Calculated properties

## UBN (Cmcm)
r2SCAN results
solar absorptance αs (opaque): 50 %
light transmittance τv of a 10 nm layer: 27 %
mean imaginary part of the interband dielectric function from 800 to 2500 nm: 29